{"formula": "free-standing (100) slab of polar orthorhombic (Pca21) Hf₀.₅Zr₀.₅O₂ with 6 cation layers", "case": "polar axis c, Hf and Zr in alternate planes, 1×2 cell, bare, doped with 1 N for O and 1 F for O per 51 Å² cell, dopants in the second cation layer at the face with the lower vacuum level before doping", "xc": "r²SCAN on r²SCAN+rVV10 geometries", "remark": "not checked against measurements; the doped film is only metastable", "E_sol(N), HF and NH₃ consumed, H₂O released [eV per N]": 1.877, "vacuum-level shift on doping at the face where the level was initially higher minus that at the face where it was initially lower [eV]": 0.37}
{"formula": "otherwise unpassivated Ge(001)-(2×1)", "case": "reaction Br* + H* → HBr(g) (recombinative desorption) at the two atoms of one dimer (Ge-Br and Sn-H), slab model with a 2.56 nm² lateral cell", "xc": "HSE06-D3(BJ)//r²SCAN+rVV10", "remark": "r2SCAN+rVV10 missed its lab check on barriers", "E_a [eV]": 1.46, "reverse reaction barrier relative to the adsorbed product state [eV]": 0.11, "overall kinetic barrier for reaction and desorption (largest cumulative climb between any state and a later one) [eV]": 1.77}
{"formula": "diamond cubic Si", "sg": "Fd-3m", "case": "Bi on Si's site next to a vacancy of Si, charge -1, spin 1, about C3v symmetry, nucleus: Si with 4 Si at 2.36 Å, 3.91 Å from the atom with the most spin, mean of 3 alike", "xc": "HSE06", "local spin population from Voronoi analysis [electrons]": 0.021, "s-orbital spin population in the atom's PAW sphere [electrons]": 0.002, "p-projected spin magnetization within the atom's PAW sphere [electrons]": 0.008, "d-orbital spin population in the atom's PAW sphere [electrons]": 0.001}
{"formula": "a-InGaZnO₄ (low density, 5.24 g/cc)", "case": "H atom (neighbours Zn at 1.71 Å (which has 3 O), Zn at 1.73 Å (4 O); nearest O at 2.89 and 2.97 Å) at an O vacancy holding one H (charge 0; as H on metal; the missing O was bonded to 2 In and 2 Zn; nearest metals Zn at 1.8 Å, Zn at 2.0 Å, Ga at 3.3 Å, In at 3.3 Å and In at 3.4 Å)", "xc": "LAK on r²SCAN geometries", "remark": "a learned potential made the glass; it may ionize in a larger cell; this form is never the stable one in HSE06", "s-orbital spin population in the atom's PAW sphere [electrons]": 0.004}
{"formula": "the reaction Co(tmeda)Cl2(g) + 5/2 Al(CH3)2Cl(g) → CoAl(s) + 3/2 AlCl3(g) + 9/2 C2H2(g) + 2 HCN(g) + 10 H2(g)", "case": "tmeda: tetramethylethylenediamine", "xc": "r²SCAN+rVV10//rev-vdW-DF2", "remark": "this method missed its lab check, putting depositions too far uphill", "electronic reaction energy ΔE_r [eV]": 17.94, "free energy change of the reaction at 200 °C, 1 bar of each gas [eV]": 6.53, "free energy change of the reaction at 300 °C, 1 bar of each gas [eV]": 4.67, "free energy change of the reaction at 400 °C, 1 bar of each gas [eV]": 2.78}
{"formula": "fluorinated β-phase Ga₂O₃(010) with terminal and bridging F densities of 2.9 and 8.7 per nm²", "case": "Cl atom (bonded to 2 Ga of the surface) of reacted SiMe3Cl (split into C3H9Si (on F) and Cl (on Ga)), 0.73 nm⁻² coverage", "xc": "r²SCAN ΔSCF on r²SCAN+rVV10 geometries", "remark": "its lab check passed, but had no case like this; the surface is metastable, as it has a lower form; other products may be lower", "BE(Cl 2p3/2) relative to E_vac of the surface prior to adsorption (single-line experimental calibration) [eV]": 206.63}
{"formula": "Rh(111) surface, no adsorbates or surface termination groups", "case": "reaction Me* → CH2* + H* (ligand's decomposition on a metal; following CH4 → Me* + H), slab model with a 0.99 nm² lateral cell", "xc": "r²SCAN+rVV10", "remark": "r2SCAN+rVV10's magnetism here may be an artefact", "net charge of the reacting C atom from Bader analysis of the transition state [e]": -0.34, "net charge of the reacting H atom from Bader analysis of the transition state [e]": 0.01}
{"formula": "clean (100)-oriented TiN surface", "case": "C atom (in C2H6N; bonded to 3 H and N; one of 2 alike) of the adsorbed product of the step W(NtBu)2(NMe2)2 → W(NtBu)2(NMe2)* + NMe2*, 0.86 nm⁻² coverage", "xc": "r²SCAN ΔSCF on r²SCAN+rVV10 geometries", "remark": "its lab check passed, but had no case like this; the product may have lower forms; the hole is probably overscreened in this small cell", "binding energy of the C 1s photoemission line (zero at the Fermi level, calibrated using one measured line) [eV]": 285.89}
{"formula": "amorphous InZnO_x (In/Zn = 1/1)", "case": "Zn atom (bonded to 5 O; to 4 O without the defect; 3.34 Å from the defect) at an O vacancy (charge +2; the missing O was bonded to 2 In and 2 Zn; nearest metals In at 2.1 Å, In at 2.2 Å, Zn at 2.4 Å, Zn at 2.7 Å and Zn at 3.3 Å)", "xc": "HSE06 on r²SCAN geometries", "remark": "such values missed their lab check; a learned potential made the glass", "QCC C_Q for Zn-67 [MHz]": 16.3}
{"formula": "bare monoclinic HfO2(-111)", "case": "ordered monolayer of the carboxylic acid C7HF5O2 (R-COOH → RCOO* + H*, R = pentafluorophenyl, H* on a surface anion), 2.29 molecules per nm², 1 per cell", "xc": "rev-vdW-DF2", "remark": "this kind of calculation missed its lab check", "d_SAM (top uncoated-surface atom to top adsorbate atom, excl. H) [Å]": 7.0}
{"formula": "alpha-quartz SiO₂", "sg": "P3₂21", "case": "fluorine–carbon complex (F_O–C_O), total magnetic moment 0 μB for q = +1 and 1 μB for q = 0", "xc": "r²SCAN", "remark": "such energies were too low in their lab check", "vertical transition energy for radiative electron capture, initial charge state +1 [eV]": 4.82, "E_opt (vertical), hole photoionization to the valence band from charge +1 [eV]": 1.78}
{"formula": "Ru(C₂H₄)F₄* fragmentation step giving RuF₄* + C₂H₄* on a RuAl(110) slab with an Al/Ru mixed termination", "xc": "rev-vdW-DF2", "remark": "this method missed its lab check; only an estimate, as no saddle converged", "intrinsic activation energy of the surface step, from the adsorbed reactant [eV]": 0.64}
{"formula": "reaction Ru(cymene)(tmm)* → Ru(tmm)* + cymene* on Ru(0001) precovered with 7.5 NH per nm²", "case": "1.59 nm² cell, cymene: p-cymene, tmm: trimethylenemethane", "xc": "RPBE//rev-vdW-DF2", "remark": "the layer has a lower arrangement that the search missed; the path may rise further; only an estimate, as no saddle converged", "saddle-point energy with respect to the gaseous reactant [eV]": 1.11}
{"formula": "zinc-blende AlAs", "sg": "F-43m", "case": "C on As's site next to a vacancy of As, charge 0, atom: C with 4 Al at 1.95 to 2.04 Å, part of the defect", "xc": "HSE06 ΔSCF on r²SCAN geometries", "remark": "such values missed their lab check; one k-point can split like atoms by about 0.3 eV", "C 1s core-level binding energy shift relative to substitutional C on the As site in charge state -1 [eV]": 0.45}
{"formula": "interstitial La in amorphous MgSiO₃", "case": "net charge +1, mean of per-cell minimum-energy sites", "xc": "r²SCAN", "remark": "this method missed its lab check; a learned potential made the glass", "distance between La and the closest atom [Å]": 2.28}
{"formula": "diamond (C)", "case": "substitutional niobium atom, total magnetic moment 0 μB for q = +1 and 1 μB for q = 0", "xc": "DD-r²SCAN", "remark": "such values missed their lab check", "vertical transition energy for radiative electron capture, initial charge state +1 [eV]": 2.24, "vertical excitation energy from the defect level to the CBM, initial charge state 0 [eV]": 3.59, "vertical transition energy for radiative hole capture, initial charge state 0 [eV]": 2.00, "E_opt (vertical), hole photoionization to the valence band from charge +1 [eV]": 3.34}
{"formula": "cleavage of the Si–Br bond in Si(SiH₃)₃–Br (a cluster model of halogen-etched silicon) by HF in aqueous solution", "case": "6 extra explicit H2O, [etchant] = 1 M, associative pathway", "xc": "ωB97M-V/SMD//B3LYP-D4", "remark": "this method missed its lab check; no saddle was found, so a constrained structure stands in for it", "ΔG‡(TS1) vs. separated reactants (Si–F formation, 25 °C) [kJ/mol]": 33.8}
{"formula": "interphase-boundary diffusion of Zn along coincidence-matched Ru(0001)/Ti-terminated TiN(111)", "case": "periodic interface cell with 16:13 surface cells, 13.9° between the lattices, TiN strain 0.3% × 0.3%", "xc": "r²SCAN", "remark": "this method missed its lab check; an idealized interface", "solute segregation energy from the preferred site in bulk ruthenium (negative for binding) [eV]": -0.53}
{"formula": "alpha-Al₂O₃", "case": "interstitial silver, total magnetic moment 1 μB for q = +2 and 0 μB for q = +1", "xc": "HISS", "remark": "the same atoms are lower as another defect; such values missed their lab check", "PL band width W(0 K) for electron capture by the +2 state [eV]": 0.82, "emission FWHM at 0 K for hole capture in charge state +1 [eV]": 0.74}
{"formula": "a free-standing (-111) film of 6 cation layers cut from monoclinic (P21/c) HfO2", "case": "with 2 H2O taken up on each face, doped with 1 Ti for Hf per 44 Å² cell, dopants in the middle layers", "xc": "r²SCAN+rVV10", "remark": "not checked against measurements", "E_sol vs. TiO₂ (rutile, consumed) and HfO₂ (monoclinic, released) [eV per Ti]": 0.325}
{"formula": "Si₀.₅Ge₀.₅(100)-2×1 with 1 ML of H (one on every dimer atom)", "case": "C atom (in C6H18AlN3; bonded to 3 H and N; C-N 1.46 Å; one of 4 alike) of reacted Al(NMe2)3 (inserted into a surface Ge-Si bond), 0.82 nm⁻² coverage", "xc": "HSE06 ΔSCF on r²SCAN+rVV10 geometries", "remark": "its lab check passed, but had no case like this; one random arrangement of the alloy; other products may be lower", "BE(C 1s) relative to E_vac of the surface prior to adsorption (single-line experimental calibration) [eV]": 289.72}
{"formula": "protonolysis reaction WO(NH₂)Cl₃(g) + NH₃(g) → WO(NH₂)₂Cl₂(g) + HCl(g)", "xc": "r²SCAN-D4//ωB97X-D3(BJ)", "remark": "the same calculation in ωB97M-V missed its lab check on transition metals' reaction enthalpies", "enthalpy of reaction at 298 K [kJ/mol]": 14.6}
{"formula": "a Ge dangling bond (backed by two Si and one Ge) near the interface of SiO2 on relaxed Si0.5Ge0.5(001)", "case": "0.5 Å into the Si0.5Ge0.5 from interface 2, total charge 0, reaction: Ge-H + H2O → Ge-OH + H2", "xc": "HISS + transition-state theory with a kT/h prefactor", "remark": "one path at one site in one model; not checked against measurements", "log10 k_f (k_f in s⁻¹, ZPE-corrected) at 125 °C": -16.2, "log10 k_f (k_f in s⁻¹, ZPE-corrected) at 400 °C": -4.1}
{"formula": "amorphous 1:4:1 indium-gallium-zinc oxide", "case": "O atom (neighbours Ga at 1.93 Å (which has 5 O), In at 2.11 Å (6 O), In at 2.27 Å (6 O)), non-defective cell, melt-quench realization 2, spectrum broadened by 1 eV, photon energies calibrated using the experimental ZnO peak", "xc": "r²SCAN with half a core hole", "remark": "such values missed their lab check; a learned potential made the glass", "O K-edge absorption threshold (taken at a cross-section of 0.25 Mb) [eV]": 531.14, "spectral centroid E_c of the oxygen K-edge absorption in the range 528 to 548 eV [eV]": 538.68, "O K-edge XANES peak energy (peak 1 of 4) [eV]": 534.0, "position of the 2nd of 4 oxygen K-edge absorption peaks [eV]": 538.6, "O K-edge absorption peak energy (3rd of 4 peaks) [eV]": 542.7, "O K-edge XAS peak position (4th of 4 peaks) [eV]": 544.8}